| crystal | system | method | remark | result |
|---|---|---|---|---|
| elementary step CH2CCH2* + * → CH2CCH* + H* on Ru(10-11) | - | optB88-vdW//rev-vdW-DF2 | not checked against measurements | reaction energy (each species adsorbed separately) -0.47 eV |
| reaction Mo(EtCp)* + O* → Mo* + cyclo[C(CH2CH3)(O)CHCHCHCH]* on Mo(110) | - | r²SCAN+rVV10//rev-vdW-DF2 | this method puts whole depositions too far uphill | reaction energy (each species adsorbed separately) 1.65 eV |
| CH3C(C)(CH3)NH2(ads) → CH3C(CH3)NH2(ads) + C(ads) on Rh(111) | - | rev-vdW-DF2 | not checked against measurements | reaction energy (each species adsorbed separately) 0.31 eV |
| a-Si2N2O with mixed termination (1.7 NH2 + 3.4 OH + 3.4 NH per nm²) | reaction O-H* + Ru(EtCp)2 → O-Ru(EtCp)* + EtCpH (Ru(EtCp)2 = bis(ethylcyclopentadienyl)ruthenium), 1.18 nm² cell | r²SCAN+rVV10 | not checked against measurements; its edge-sharing tetrahedra may be unusually reactive; one patch of a glass that a learned potential made; the slab has a lower form | reaction energy (from the separated reactants to the adsorbed products) 0.45 eV; reaction energy (from the separated reactants to the separated products) 2.13 eV; reaction energy (from the separated reactants to the separated products, with the surface annealed) 2.03 eV; desorption energy of the gaseous product 1.69 eV |
| bare W(110) | reaction Ru(tmm)(CO)3 → Ru(tmm)(CO)2* + CO* (Ru(tmm)(CO)3 = tricarbonyl(trimethylenemethane)ruthenium), 1.13 nm² cell | optB88-vdW//r²SCAN+rVV10 | not checked against measurements | reaction energy (from the separated reactants to the adsorbed products, with the surface annealed) -5.12 eV |
| a-HfO2 slab with 6.7 surface OH per nm² | reaction [C6H6N]* + HfI4 → I* + [C6H6N]HfI3 at a full inhibitor layer of aniline (bound by aniline + OH* → C6H6N* + H2O; 4.2 per nm²), 1.19 nm² cell | r²SCAN+rVV10 | not checked against measurements; one patch of a glass that a learned potential made | reaction energy (from the separated reactants to the adsorbed products) -0.46 eV; reaction energy (from the separated reactants to the separated products) 0.34 eV |
| a-SiO2 slab with 4.1 surface OH per nm² | reaction O-H* + MoCl5 → O-MoCl4* + HCl, 1.45 nm² cell | r²SCAN+rVV10 | not checked against measurements; one patch of a glass that a learned potential made; the slab has a lower form | reaction energy (from the separated reactants to the adsorbed products) -0.54 eV; reaction energy (from the separated reactants to the separated products) -0.20 eV; reaction energy (from the separated reactants to the separated products, with the surface annealed) -0.49 eV; desorption energy of the gaseous product 0.34 eV |
| the reaction NHN* → N2* + H* on Ni(111) | - | rev-vdW-DF2 | not checked against measurements | reaction energy (each species adsorbed separately) -1.10 eV |
| amorphous Si3N4 with 4.3 NH2 and 4.3 NH per nm² | reaction [C5H7O2]* + Hf(NO3)4 → NO3* + [C5H7O2]Hf(NO3)3 at a full inhibitor layer of acetylacetone (enol) (bound by Hacac + NH2* → C5H7O2* + NH3; 3.4 per nm²), 1.16 nm² cell | r²SCAN+rVV10 | not checked against measurements; its edge-sharing tetrahedra may be unusually reactive; one patch of a glass that a learned potential made; the slab has a lower form | reaction energy (from the separated reactants to the adsorbed products) -0.69 eV; reaction energy (from the separated reactants to the separated products) -0.65 eV |
| elementary step CF3C(O)2CHC(O)CF(O)O* + * → CF3C(O)2CHC(O)CFO* + O* on Cu(111) | - | rev-vdW-DF2 | not checked against measurements | reaction energy (each species adsorbed separately) -0.56 eV |
| Mo(NH2)Br* → Mo(NH2)* + Br* on the Mo/N-terminated β-Mo2N(001) surface | - | r²SCAN+rVV10//rev-vdW-DF2 | this method puts whole depositions too far uphill; the program warned about an electronic state | reaction energy (each species adsorbed separately) 0.43 eV |
| SiF_ads → F_ads + Si_ads step on the Si-terminated Mo5Si3(110) surface | - | optB88-vdW//rev-vdW-DF2 | not checked against measurements | reaction energy (each species adsorbed separately) 0.55 eV |